Simulation summary

At the PBEsol ΔSCF on r2SCAN+rVV10 geometries level, an In atom (in CH3In; bonded to C, and to 3 Pt of the surface) of reacted InMe3 (split into CH3In (on Pt) and 2 × CH3 (on Pt)) on adsorbate-free Pt (111) facet (at a coverage of 0.94/nm²) (remark: its lab check passed, but had no case like this; its calibration, in a metal, may not carry over; other products may be lower) shows an In 3d5/2 binding energy (referenced to the Fermi level, calibrated to one measured line) of 443.88 eV. At the r2SCAN ΔSCF on r2SCAN+rVV10 geometries level, an In atom (in C5H8InO3; bonded to 3 O, and to 3 O of the surface) of the adsorbed product of the step O-In(acac)2* + H2O → O-In(OH)(acac)* + Hacac (earlier: In(acac)3 binds at O-H and loses acac as Hacac) on a-InGaZnO4 with OH coverage of 6.9 nm⁻² (at a coverage of 0.86/nm²) (remark: its lab check passed, but had no case like this; one small patch, and a learned potential made the glass; the surface is metastable, as it has a lower form; its calibration, in a metal, may not carry over; the product may have lower forms) shows an In 3d5/2 core ionization energy (relative to the vacuum level of the surface with no adsorbate, calibrated using one experimental peak) of 449.19 eV. According to HSE06 ΔSCF on r2SCAN+rVV10 geometries, a surface In atom (bonded to 5 O, and to Cl of the adsorbate; 0.9 Å below the adsorbate-free surface's top heavy atom; one of 2 alike) beside reacted BCl3 (split into BCl2 (on O) and Cl (on In)) on clean bixbyite In2O3(111) surface (at a coverage of 0.56/nm²) (remark: its lab check passed, but had no case like this; its calibration, in a metal, may not carry over; other products may be lower) has an In 3d5/2 core ionization energy (relative to the vacuum level of the surface with no adsorbate, calibrated using one experimental peak) of 449.67 eV. At the PBEsol ΔSCF on r2SCAN+rVV10 geometries level, an In atom (in CH3In; bonded to C, and to 3 O of the surface) of the adsorbed product of the step O-H* + O-InMe2* → (O)2InMe* + CH4 (earlier: InMe3 binds at O-H and loses Me as CH4) on hydroxylated wz-ZnO(0001) (5.6 μ-OH nm⁻²) (at a coverage of 0.92/nm²) (remark: its lab check passed, but had no case like this; the slab has an unscreened polarization field; the slab's own field lowers the top's lines by roughly 0.2 eV against the substrate's; its calibration, in a metal, may not carry over; the product may have lower forms) shows an In 3d5/2 core ionization energy (relative to the vacuum level of the surface with no adsorbate, calibrated using one experimental peak) of 447.64 eV. At the PBEsol ΔSCF on r2SCAN+rVV10 geometries level, an In atom (bonded to 3 C, and to N of the surface) of intact adsorbed InMe3 on AlN(10-10) with one NH2 on each surface Al atom and one H on each surface N atom (at a coverage of 1.08/nm²) (remark: its lab check passed, but had no case like this; its calibration, in a metal, may not carry over) shows an In 3d5/2 core ionization energy (relative to the vacuum level of the surface with no adsorbate, calibrated using one experimental peak) of 447.82 eV. At the HSE06 ΔSCF on r2SCAN+rVV10 geometries level, an In atom (bonded to 3 Cl, and to 2 O of the surface) of intact adsorbed InCl3 on hydroxylated monoclinic HfO2(-111), with 2.3 terminal OH and 2.3 bridging OH per nm² (coverage 0.76 per nm²) (remark: its lab check passed, but had no case like this; its calibration, in a metal, may not carry over) shows an In 3d5/2 core ionization energy (relative to the vacuum level of the surface with no adsorbate, calibrated using one experimental peak) of 450.40 eV. At the HSE06 ΔSCF on r2SCAN+rVV10 geometries level, a surface In atom (bonded to 3 P, and to Cl of the adsorbate; 0.3 Å below the adsorbate-free surface's top heavy atom) beside reacted Si2Cl6 (split into Cl5Si2 (on P) and Cl (on In)) on clean InP(110) surface (at a coverage of 0.68/nm²) (remark: its lab check passed, but had no case like this; its calibration, in a metal, may not carry over; other products may be lower) shows an In 3d5/2 core ionization energy (relative to the vacuum level of the surface with no adsorbate, calibrated using one experimental peak) of 449.26 eV. According to RPBE ΔSCF on r2SCAN+rVV10 geometries, an In atom (in C2H6In; bonded to 2 C, and to O of the surface) of the adsorbed product of the step InMe3 → InMe2* + Me* on Ru(0001)-(2×2) with 0.25 ML of O in hcp sites (at a coverage of 0.99/nm²) (remark: its lab check passed, but had no case like this; its calibration, in a metal, may not carry over; the product may have lower forms) has an In 3d5/2 binding energy (referenced to the Fermi level, calibrated to one measured line) of 445.38 eV. According to r2SCAN ΔSCF on r2SCAN+rVV10 geometries, an In atom (in C2H6In; bonded to 2 C, and to 2 O of the surface) of the adsorbed product of the step O-H* + InMe3 → O-InMe2* + CH4 on (3OH + H2O)/GaN(0001) with one adsorbate on each top-layer Ga (at a coverage of 0.95/nm²) (remark: its lab check passed, but had no case like this; the slab has an unscreened polarization field; the surface is metastable, as it has a lower form; the slab's own field lowers the top's lines by roughly 0.2 eV against the substrate's; its calibration, in a metal, may not carry over; the product may have lower forms) has an In 3d5/2 core ionization energy (relative to the vacuum level of the surface with no adsorbate, calibrated using one experimental peak) of 449.58 eV.